DFT results

crystal, case, method, remark, result
"Si_2Ge≡Ge• dangling bond with added Cl, near the SiO2/relaxed Si0.25Ge0.75(001) interface", "z = 0.9 Å into Si0.25Ge0.75, with z = 0 at interface 1", r2SCAN, "one site in one model; the site was built around H, so may be tight; a lower structure may be missing; not checked against measurements", binding energy (positive if bound) relative to a free Cl atom (charge 0 before and after) 3.57 eV; binding energy (positive if bound) relative to a free Cl atom (Fermi level at the VBM of Si0.25Ge0.75) 3.57 eV; binding energy (positive if bound) relative to a free Cl atom (Fermi level at mid-gap of Si0.25Ge0.75) 3.35 eV; binding energy (positive if bound) relative to a free Cl atom (Fermi level at the CBM of Si0.25Ge0.75) 3.11 eV
an O vacancy with added Cl near the interface of amorphous ZrO2 on amorphous Al2O3, 0.1 Å into the amorphous Al2O3 from interface 1, r2SCAN, one site in one model; not checked against measurements, binding energy (positive if bound) relative to a free Cl atom (charge +1 before and after) 4.43 eV; binding energy (positive if bound) relative to a free Cl atom (charge 0 before and after) 3.35 eV; binding energy (positive if bound) relative to a free Cl atom (Fermi level at the CBM of amorphous ZrO2) 3.35 eV